Computed values

formula & space group & case & method & remark & result \\
\hline
amorphous In-Ga-Zn-O (In:Ga:Zn = 10:1:1) & - & O atom (neighbours In at 2.11 Å (which has 4 O), In at 2.18 Å (6 O), In at 2.24 Å (6 O), In at 2.49 Å (7 O); 3.71 Å from the defect) at an O vacancy (charge +1; the missing O was bonded to 4 In; nearest metals In at 2.2 Å, In at 2.3 Å, In at 2.4 Å and In at 2.7 Å) & r²SCAN & a learned potential made the glass; it may ionize in a larger cell; this form is never the stable one in HSE06 & l = 0 component of the spin population in the atom's PAW augmentation sphere 0.003 electrons; l = 1 projected spin population in the atom's PAW augmentation sphere 0.031 electrons \\
melt-quenched amorphous InGaZnO$_4$ (quench rate 270 K/ps) & - & O atom (neighbours Ga at 1.90 Å (which has 4 O), Zn at 1.97 Å (4 O), In at 2.24 Å (5 O), In at 2.28 Å (6 O)), quenched sample no. 8, free of defects & r²SCAN & not checked against measurements; a learned potential made the glass & O 1s XPS binding energy shift (initial-state approximation) referenced to the mean of all O sites in the defect-free film 0.66 eV \\
hydroxylated m-HfO$_2$(001) slab with 7.6 bridge-bonded OH per nm² of surface & - & Cl atom (in Cl4Ta; bonded to Ta, and to Hf of the surface) of the adsorbed product of the step O-H* + TaCl5 → O-TaCl4* + HCl, adsorption density 0.95 nm⁻² & HSE06 ΔSCF on r²SCAN+rVV10 geometries & not checked against measurements; the product may have lower forms & Cl 2p3/2 binding energy shift relative to the average over inequivalent Cl atoms bonded to Ta in gas-phase TaCl$_5$ -2.06 eV \\
bare (0001) surface of α-Al$_2$O$_3$ & - & surface Al atom (bonded to H and 3 O; 0.3 Å above the adsorbate-free surface's top heavy atom) beside intact adsorbed trisilylamine, adsorption density 0.73 nm⁻² & HSE06 ΔSCF on r²SCAN+rVV10 geometries & its lab check passed, but had no case like this; at best metastable, as a reacted form is lower & ΔBE(Al 2p3/2) vs. the substrate peak -0.34 eV \\
an isolated pair of neutral As and Hf atoms & - & lowest electronic state found, relative to the separate atoms & scalar-relativistic PBE0 & not checked against measurements & energy relative to the separated atoms at R = 0.8 Å 477.7 eV; energy relative to the separated atoms at R = 0.9 Å 292.6 eV \\
H-terminated Si(100)-(2×1), one H per dimer atom & - & etch step H2O2(g) → H2O (near the surface, with no covalent bond to it) + O (on its neighbour Si and a further Si), with the surface's Si-Si parted (the first reaction of H2O2 near the Si-Si back bond of (*Si)2(*SiH)SiH), 1.18 nm² supercell & r²SCAN+rVV10 & not checked against measurements & adsorption energy of the reactant in the initial state, negative when bound -0.30 eV; ΔE$_{rxn}$ (separated reactants → product) -4.96 eV \\
4H-silicon carbide & P6$_3$mc, hexagonal & Fe interstitial defect, 4H polytype, charge 0, spin 1, about C3v symmetry, nucleus: Si with 4 C at 1.81 to 1.89 Å, 3.86 Å from the atom with the most spin, mean of 3 alike & r²SCAN on HSE06 geometries & - & Voronoi atomic spin population ρ 0.004 electrons \\
hexafluorobutadiene adsorbed on bare RuAl(110) & - & coverage 1.00 per nm², reacted: split into 3 × F (on Al and Ru) and C4F3 (on Al and Ru), 3 C-F bonds opened & r²SCAN+rVV10 & this method missed its lab check; other products may be lower & reactive adsorption energy from the gas (negative if exothermic) -6.18 eV \\
methylated amorphous SiO2 (a model of SiOCH), with 2.8 Si-CH3 and 1.4 OH per nm², carrying the product of O-H* + Ru(PhEt)(Et-chd) → O-Ru(PhEt)(Et-chd·H)* & - & reaction Ru(PhEt)(Et-chd·H)* + H2 → RuH(PhEt)* + Et-chd·H2, cell footprint 1.45 nm², gas pressure set to 10 Pa & transition-state theory on ωB97M-V//r²SCAN+rVV10 & not checked against measurements; a higher saddle may lie on the way; a lower path may exist; an unconfirmed saddle; its electronic state is in doubt; one patch of a glass that a learned potential made; the slab may have a lower form; with estimated vibrations & base-10 logarithm of the per-site net rate in s⁻¹ at 150 °C, assuming no competing reactions -14.2; base-10 logarithm of the per-site net rate in s⁻¹ at 250 °C, assuming no competing reactions -11.0; base-10 logarithm of the per-site net rate in s⁻¹ at 350 °C, assuming no competing reactions -8.7; base-10 logarithm of the per-site net rate in s⁻¹ at 450 °C, assuming no competing reactions -7.1 \\
the reaction SiCl* + H* → HCl* + Si* on Si-terminated tetragonal MoSi2(112) & - & - & RPBE//rev-vdW-DF2 & not checked against measurements; the surface itself rearranges & ΔE$_{rxn}$ (species adsorbed separately) 1.12 eV \\
surface-bound SiH on the (211) facet of rhodium & - & supercell area of 1.07 nm² & optB88-vdW//rev-vdW-DF2 & at best metastable in rev-vdW-DF2 & adsorbate formation energy averaged over the layer, 16.9 nm⁻², with chemical potentials set by SiH$_4$(g) and H$_2$(g) -0.98 eV \\
gas-phase dissociative electron attachment e⁻ + SiMeCl3 → SiMeCl2 + Cl⁻ & - & - & ωB97M-V//ωB97X-D3(BJ) & not checked against measurements & thermodynamic threshold energy at 0 K 1.29 eV \\